Simulation summary

Compound	Space group	Case	Method	Remark	E_form [eV]
Cu3In2AlO6	C2/m	neutral O vacancy (next to 1 Al and 1 Cu), 36-atom cell, from the pure elements	vdW-DF-C09	doubtful: it includes the strain energy of another functional's geometry	3.98
RuSbAs	Pmn2_1	Sb_{As} (q = 0) defect, 24-atom supercell, -1% in-plane biaxial strain, (010)-oriented in the ordered crystal's frame, pure-element reservoirs	r2SCAN	doubtful: it includes the strain energy of another functional's geometry	0.40